MACE-MPA-0 (machine-learned potential) predicts that Fe₉PtPd₂ [P-3m1, #164] has a minimum optical phonon frequency ω_min at the Γ point (imaginary modes negative) of 71.44 1/cm.
r²SCAN gives BaAg₂BSe₄(100) [I-42m, #121] (13.6 Å thick) a ⟨dNN⟩ of 2.355 Å, a slab thickness d between the centres of the outermost atoms of 12.84 Å and a minimum interatomic distance of 2.048 Å.
HSE06 predicts that ScZrSnC(11-20) [P-6m2, #187] (8.3 Å thick) has a density of states within about 0.2 eV of the Fermi energy of 0.427 states/eV per atom.
PBEsol gives the W_{Au} defect (next to 9 Au and 3 Sn) in ζ′-Au₅Sn (1 in every 20 substituted) an a of 5.084 Å, a lattice constant c of 14.33 Å, an average nearest-neighbor distance at the 12-coordinate dopant site of 2.895 Å and a change in average atomic volume of -0.346 %.
r2SCAN+D3(BJ) predicts that the Cs_{Rb} defect in RbLaTl₂Br₆ [R3, #146] (1 in every 4 substituted) has a substitution energy E_sub of -0.04 eV.
LDA predicts that a sheet of MnGeS4 [C2/m] (2 layers) has a magnetic moment of 0.47 μ_B/atom.
PBEsol predicts that the Ga_{B} defect in Ta₂FeB₂ [P4/mbm, #127] (1 in every 12 substituted) has a density of states within about 0.4 eV of the Fermi energy of 0.481 states/eV per atom, a spin polarisation in the vicinity of the Fermi level of 31.36 %, a net magnetic moment of the simulation cell (spin only) of 9.412 Bohr magnetons and a maximum spin magnetic moment on a single atom of 1.615 Bohr magnetons.
r2SCAN+D3(BJ) predicts that BiSbSe₃ [Cm, #8] has a formation energy per atom of -0.35 eV/atom.